First-principles data

intermetallic ScPtCuZn [I-4m2, tetragonal] (on the lattice of ScPtPdZn) was studied in GGA-PBEsol, where its calculated Eg equals 0.0 eV.
GaOCl [Pmmn, orthorhombic] was studied in HSE06+D3(BJ), where its calculated Eg equals 5.4 eV.
SnPtS2Se2 [P-3m1, trigonal] was studied in HSE, where its calculated Eg equals 0.8 eV.
HfTi2GeC4 [P3m1, trigonal] was studied in r²SCAN50, where its calculated Eg equals 3.9 eV.
TlIn3H4S4 [P1, triclinic] was studied in HSE06+D3(BJ), where its calculated Eg equals 2.2 eV.
LiTlZrF6 [P312] (+3% biaxial strain in the (0001) plane, other dimensions held) was studied in DFT-LDA, where its calculated Eg equals 5.4 eV.
intermetallic Hf2WAu [Cmmm, orthorhombic] was studied in WC, where its calculated Eg equals 0.0 eV.
Within SCAN, BiTe (bismuth telluride) [Fm-3m, cubic] is found to have a calculated Eg of 0.0 eV.